Computed values

RPBE//rev-vdW-DF2 gives adsorbed ZrBr4 reacting with adsorbed H to give adsorbed ZrBr3 plus adsorbed HBr on the ZrSi2(021) surface (axes c < a < b) terminated by Si (remark: the path's real top is probably higher; only an estimate, as no saddle converged) an Ea relative to separately adsorbed reactants of 1.75 eV.
r²SCAN+rVV10 predicts that the band of the In-O stretch of O bonded to Hf and In (one mode per cell) at the reacting site after the step Hf-O-H* + InMe3 → Hf-O-InMe2* + CH4 (earlier: HfCl4 binds at O-H and loses Cl as HCl, then H2O replaces the grafted group's Cl with OH, releasing HCl (three times)) on α-cristobalite SiO2(101) surface with 4.9 single silanol groups per nm² (in-plane cell area of 1.6 nm²) (remark: not checked against measurements; the product may have lower forms; less sure, as it couples to atoms that were held) has an infrared intensity per cell for polarization perpendicular to the surface of 140 km/mol.
G0W0@ωB97X-D3(BJ)//ωB97X-D3(BJ) gives gaseous As(O)H (name: hydridooxoarsenic) an electron binding energy of occupied level 1, numbered downward from the highest with degenerate levels taken together of 10.2 eV, an electron binding energy of occupied level 2, numbered downward from the highest with degenerate levels taken together of 12.4 eV, an electron binding energy of occupied level 3, numbered downward from the highest with degenerate levels taken together of 12.7 eV, an electron binding energy of occupied level 4, numbered downward from the highest with degenerate levels taken together of 14.0 eV and an electron binding energy of occupied level 5, numbered downward from the highest with degenerate levels taken together of 19.4 eV.
r²SCAN molecular dynamics predicts that the recoil ejection of Mg from the surface of bare MgO(100) (kick 25° from the outward normal at a random open azimuth to the Mg atom, which has 5 Mg-O bonds to the surface and lies 0.04 Å below the highest atom, 1.41 nm² cell at 0 K, one trajectory after a recoil of 16.2 eV) has a normal kinetic energy of the Mg atom at 49.93 fs of 2.19 eV, a normal kinetic energy of the Mg atom at 64.07 fs of 1.29 eV, a normal kinetic energy of the Mg atom at 80.22 fs of 0.80 eV and a normal kinetic energy of the Mg atom at 102.54 fs of 0.55 eV.
r²SCAN+rVV10 predicts that Pt(MeCp)Me3 adsorbed on fluorinated anatase TiO2(101), with 5.2 terminal F and 5.2 bridging F per nm² (coverage 0.86 per nm², intact) (remark: not checked against measurements; the gap nearly closes, so it's sensitive to the cell and method) has an adsorption energy E_ads (negative = exothermic) of -0.79 eV.
DFT (r2SCAN) gives Mg in solid solution in IrO2 (P4_2/mnm) (Δμi ≤ 0 and vacancy E_f ≥ 0 as the only bounds on the rich limits, no limits from other compounds) (remark: this method missed its lab check; this route is in doubt) an equilibrium activation energy Q for diffusion via Ir vacancies in the Ir-rich limit, measured from its lowest-energy site of 8.92 eV and a Q (V_Ir mechanism, equilibrium, O-rich, from the most stable site) of 6.07 eV.
DFT (r2SCAN) gives an O atom (bonded to 3 In and 1 Ga at 1.87 to 2.39 Å) in amorphous In-Ga oxide (In:Ga = 1:1) (defect-free, quenched sample 7) (remark: such values missed their lab check; a learned potential made the glass) a ¹⁷O C_Q of -3.36 MHz and an EFG asymmetry parameter η of 0.84.
r²SCAN molecular dynamics gives the recoil ejection of F from the surface of Mo(110), with half a layer of O in threefold hollows (2×1), then modified (added F: 3.6 per nm²) (single trajectory, topmost F bonded to 3 Mo atoms of the slab and given 5.296 eV of kinetic energy along the outward normal, 1.12 nm² supercell, T = 0 K) a force on F at 7.57 fs (positive back toward the surface) of 2.73 eV/Å, a force on F at 16.35 fs (positive back toward the surface) of 2.49 eV/Å, a force on F at 25.29 fs (positive back toward the surface) of 1.87 eV/Å, a force on F at 38.72 fs (positive back toward the surface) of 0.81 eV/Å and a force on F at 54.82 fs (positive back toward the surface) of 0.33 eV/Å.
DFT (r2SCAN) predicts that tetragonal P42/nmc Hf0.5Zr0.5O2 with Tm substituting 6.25% of the cation sites and charge-compensating vacancies on 1.56% of the O sites (fully relaxed Hf15Zr15Tm2O63 supercell, one special quasi-random structure) (remark: the same calculation in r2SCAN+rVV10 missed its lab check) has a ⟨ε^S⟩, static relative permittivity of 58.9, a smallest principal component of the clamped static dielectric tensor of 20.2, an intermediate principal clamped static permittivity ε^S of 65.9 and a largest principal static relative permittivity ε^S of 90.6.
r²SCAN+rVV10 predicts that the ligand transfer F* + AlCl(CH3)2 → Cl* + AlF(CH3)2, which hands Cl to a top Al atom (originally bonded to 5 F) on α-AlF3(01-12) at its fivefold site (1.92 nm² cell) (remark: not checked against measurements; the ligand ends on another atom) has a reaction energy from the separated reactants to the separated products of 0.14 eV.
RPBE//r²SCAN+rVV10 gives the reaction O-H* + TiCl4 → O-TiCl3* + HCl (first ligand exchange) on hydroxyl-covered (0001) face of hexagonal La2O3 with an areal density of 10.0 OH nm⁻² (A = 1.20 nm² per surface cell) (remark: not checked against measurements) a reaction energy from separated reactants to separated products of -0.86 eV, a reaction energy ΔE, separated reactants → separated products, at the most favorable site found of -0.97 eV, a ΔE_rxn from the separated reactants to the adsorbed products, prior to desorption of -0.89 eV and an energy of desorption of the gaseous product of 0.03 eV.
HSE06-D3(BJ)//r²SCAN+rVV10 gives the reaction B-N-H* + Ti(NMe2)4 → B-N-Ti(NMe2)3* + HNMe2 (next cycle's ligand exchange; following N-H* + BCl3 → N-BCl2* + HCl and then N-BCl2* + NH3 → N-BCl(NH2)* + HCl and then N-BCl(NH2)* + NH3 → N-B(NH2)2* + HCl; the grafted B is bonded to one NH of the surface) on β-Si3N4(0001) surface with 6.0 NH2/nm² and 6.0 NH/nm² (in-plane supercell area of 1.50 nm²) (remark: r2SCAN+rVV10 missed its lab check on barriers) an E_act (adsorbed reactants → TS) of 0.68 eV, a transition-state energy relative to the separated reactants of -0.09 eV, an E(TS) − E(adsorbed products) of 0.94 eV and an overall Ea (max. rise from any state to a later state, incl. desorption) of 0.68 eV.
harmonic transition-state theory on RPBE//rev-vdW-DF2 predicts that the ALD surface step N2H4* + O* → NH2NH* + OH* on Ru(0001) with 5.9 nm⁻² of preadsorbed O (in-plane cell area 1.02 nm²) has a log10(kf/s⁻¹) at 200 °C, per site at unit coverages of 9.8, a log10(kf/s⁻¹) at 300 °C, per site at unit coverages of 10.3 and a log10(kf/s⁻¹) at 400 °C, per site at unit coverages of 10.7.
DFT (r2SCAN) gives a N–Si defect pair (N_B–Si_B) in h-BN (expt. lattice, Q = +1) (remark: such values missed their lab check) a ΔEB(N 1s) w.r.t. perfect bulk (initial-state approx., 1 atom, 0.8 Å from defect center) of 2.07 eV, a ΔEB(N 1s) w.r.t. perfect bulk (initial-state approx., 1 atom, 1.4 Å from defect center) of 4.83 eV, a ΔEB(N 1s) w.r.t. perfect bulk (initial-state approx., 1 atom, 1.9 Å from defect center) of 2.30 eV, a ΔEB(N 1s) w.r.t. perfect bulk (initial-state approx., 1 atom, 2.0 Å from defect center) of 0.88 eV, a ΔEB(N 1s) w.r.t. perfect bulk (initial-state approx., 1 atom, 2.6 Å from defect center) of 2.03 eV and a ΔEB(N 1s) w.r.t. perfect bulk (initial-state approx., 1 atom, 2.7 Å from defect center) of 0.88 eV.
HISS gives substitutional Ga on an Si site near the amorphous SiO2/amorphous InGaZnO4 interface (d = 1.0 Å from interface 2 into a-SiO2, local coordination 4 × O) (remark: one site in one model; a metastable level in HSE06; involves a charge at which the stack's own anions bond to each other; the same calculation in HSE06 missed its lab check) a (+1/0) charge transition level above the a-InGaZnO4 VBM of 2.10 eV.
RPBE ΔSCF on r²SCAN+rVV10 geometries gives a surface Ti atom (bonded to 9 Ti, and to S of the adsorbate; 0.1 Å below the adsorbate-free surface's top heavy atom) beside reacted EtSH (split into C2H5S (on Ti) and H (on Ti)) on adsorbate-free Ti(0001) (surface concentration Γ = 0.84 nm⁻²) (remark: its lab check passed, but had no case like this; other products may be lower) a BE(Ti 2p3/2) relative to the Fermi edge with single-line experimental calibration of 453.53 eV and a binding energy offset of the titanium 2p3/2 photoemission peak from the substrate's own peak of -0.21 eV.
DFT (PBEsol) predicts that N diffusion along the Σ5 (001) twist grain boundary in fcc Ir (remark: the same calculation in r2SCAN missed its lab check) has an energy of substitutional N above the most favourable N configuration there of 0.99 eV and an excess energy of N on an interstitial site over the most favorable N configuration there of 0.00 eV.
CCSD(T)//ωB97X-D3(BJ) predicts that the gas-phase dissociative electron attachment e⁻ + SiMe2Ph → SiMePh + CH3⁻ (remark: not checked against measurements) has a thermochemical threshold Eth(0 K) of 2.55 eV.
DD-PBE0 gives the F-for-O substitution in amorphous In-Zn oxide with 1 In to every 1 Zn (on O site, pre-defect bond distances 1.97 Å to Zn and 2.17/2.17/2.22 Å to In) (remark: a learned potential made the glass; not checked against measurements; one site in one model) an O-vacancy filling reaction energy vs. ½F2 (q_empty = +2, q_filled = +1, EF at CBM, favorable below zero) of -5.19 eV.
PBE0-D3(BJ)//ωB97X-D3(BJ) gives the gas-phase dissociation BMe2(CH2SiMe3) → BMe2 + CH2SiMe3 (remark: not checked against measurements) a bond strength (BDE, 0 K) of 4.37 eV.
transition-state theory on r²SCAN+rVV10 predicts that the etch step (*Si)3SiBr + H2O(g) → (*Si)2SiBr(OH) + *SiH (H2O breaking the Si-Si back bond) on Si(111), with one Br on each top Si atom (1.15 nm² cell) (remark: this method missed its lab check on barriers; a higher saddle may lie on the way) has a log10 of the forward rate constant (s⁻¹) at 25 °C, starting from the adsorbed reactant of -35.4 and a log10 of the forward rate constant (s⁻¹) at 250 °C, starting from the adsorbed reactant of -16.2.
r²SCAN+rVV10 predicts that CF-for-S substitution in a suspended 2H-WS2 monolayer (remark: not checked against measurements) has a formation energy when neutral (from graphite, F2 gas and α-S) of 0.62 eV.
hybrid DFT (HSE06) gives Al substituting for the C atom at a dangling-bond site (three Si back bonds) near the interface between SiO2 and the polar faces of 4H-SiC (in the 4H-SiC, 0.9 Å away from interface 2 with SiO2, C face (000-1)) (remark: one site in one model; a metastable level; includes a wider rearrangement of the stack; its depth differs with its charge; this method missed its lab check) an ε(+4/+3) − E_VBM, 4H-SiC of 0.62 eV and an ε(+3/+2) − E_VBM, 4H-SiC of 0.50 eV.
r²SCAN+rVV10 gives an I atom (bonded to 2 Ga of the surface) of reacted SiH2I2 (split into SiH2 (on O) and 2 × I (on Ga)) on bare β-Ga2O3(010) (coverage 0.73 per nm²) (remark: the surface is metastable, as it has a lower form; other products may be lower) a d_min(I_ads–Ga_surf) of 2.61 Å, a longest adsorbate–surface I–Ga bond of 2.75 Å and a perpendicular height above the outermost heavy atom of the adsorbate-free substrate of 2.0 Å.